Formula & Space group & Case & Method & Result \\
\hline
rhodium silver fluoride RhAg₂F₈ & C2/m, #12 & (1 0 0) face, 9.6-Å-thick slab & GGA-PBEsol & mean distance to the nearest neighbour 1.987 Å; distance between the film's outermost nuclei 8.087 Å; shortest distance between two atoms 1.833 Å \\
Ag₅In₂Sn₂ intermetallic & P1̄, #2 & (0 1 0) face, 5.1-Å-thick slab & GGA-PBEsol & mean distance to the nearest neighbour 2.811 Å; distance between the film's outermost nuclei 3.258 Å; shortest distance between two atoms 2.768 Å \\
platinum palladium silicide PtPdSi₄ & R3̄m, #166 & (112̄0) face, 8.2-Å-thick slab & r²SCAN & mean distance to the nearest neighbour 2.461 Å; distance between the film's outermost nuclei 6.202 Å; shortest distance between two atoms 2.395 Å \\
NbS₂ (niobium(IV) sulfide) & P6̄m2, #187 & two-dimensional crystal, layer count 4 & r2SCAN+D3(BJ) & mean distance to the nearest neighbour 2.472 Å; height between the outermost atoms 21.25 Å; mean spacing of the layers 6.045 Å \\
Pd₂AsSe & P2₁/c, #14 & (0 0 1) face, 14.2-Å-thick slab & r²SCAN & mean distance to the nearest neighbour 2.481 Å; distance between the film's outermost nuclei 14.08 Å; shortest distance between two atoms 2.426 Å \\
half-Heusler TaCoSn & F4̄3m, #216 & (1 1 0) face, 4.2-Å-thick slab & r²SCAN & mean distance to the nearest neighbour 2.403 Å; distance between the film's outermost nuclei 2.701 Å; shortest distance between two atoms 2.273 Å \\
LaFeF6 & Fm-3m & (001) surface, 8.5 Å film & HSE & mean distance to the nearest neighbour 1.971 Å; distance between the film's outermost nuclei 8.279 Å; shortest distance between two atoms 1.776 Å \\
Ni5GeAs2 & Immm & (001) surface, 5.6 Å film & r²SCAN & mean distance to the nearest neighbour 2.410 Å; distance between the film's outermost nuclei 4.671 Å; shortest distance between two atoms 2.335 Å \\